* Sr$_{2}$Pt$_{2}$Al$_{3}$ [C2/m, monoclinic], (001) surface plane, 19.4 Å thick film: DFT-r2SCAN electron work function 3.27 eV
* Pt$_{3}$Sn [P6$_{3}$/mmc, hexagonal], (0001) surface plane, 9.2 Å thick film: DFT-r2SCAN electron work function 5.18 eV
* Ni3Fe [P4/mmm], (110) surface, 5.2 Å film: DFT-r2SCAN electron work function 4.78 eV
* Sc$_{2}$RuCo [Fm-3m, cubic], (110) surface plane, 11.0 Å thick film: HSE12s electron work function 3.77 eV
* TaMn$_{4}$Al$_{3}$ [P4/mmm, tetragonal], (110) surface plane, 8.5 Å thick film: HISS electron work function 4.51 eV
* CrB-type NbB [Cmcm, orthorhombic], (100) surface plane, 6.6 Å thick film: DFT-r2SCAN electron work function 4.10 eV; vs measured: NbB (Cmcm): work function = 3.61 eV (298 K)
* TaVB$_{4}$ [P6/mmm, hexagonal], (11-20) surface plane, 9.1 Å thick film: HSE12s electron work function 4.86 eV
* ordered W$_{0.5}$Mo$_{0.5}$STe, Cl atom occupying a S lattice site (next to 1 Mo and 2 W) in a sheet, sublattice concentration 1/12: DFT-PBEsol (remark: doubtful) electron work function 3.26 eV
* LuAu$_{3}$, thin (100)-oriented layer, approx. thickness 7 Å, Pd instead of the outermost Au: DFT-HSE06 electron work function 3.98 eV
* ordered ZrS$_{0.5}$Se$_{0.5}$Te [Pm, monoclinic], isolated sheet, number of layers: 1: rVV10 electron work function 4.94 eV
* Nb$_{3}$Mo$_{2}$Ru [Cmmm, orthorhombic], (010) surface plane, 20.2 Å thick film: r²SCAN+SOC electron work function 4.38 eV
* Pd$_{5}$Ni$_{7}$ [C2/m, monoclinic], (100) surface plane, 11.7 Å thick film: DFT-PBEsol electron work function 5.08 eV
* Sr$_{4}$Ca$_{3}$, thin (110)-oriented layer, roughly 10 Å in thickness, a {110} face of the cubic parent, outermost calcium substituted with yttrium: DFT-PBEsol electron work function 2.70 eV
* Hf$_{2}$RuRh [P4/mmm, tetragonal], (110) surface plane, 6.8 Å thick film: DFT-r2SCAN electron work function 4.32 eV
* AuAg$_{2}$SiSe$_{4}$ [I-42m, tetragonal], (100) surface plane, 8.7 Å thick film: DFT-r2SCAN electron work function 6.00 eV
* Sc$_{2}$Ag$_{2}$C, thin (11-20)-oriented layer, film thickness ~10 Å, plane indexed on the ordered lattice, Mg replacing the outermost Sc atoms: DFT-HSE06 electron work function 3.90 eV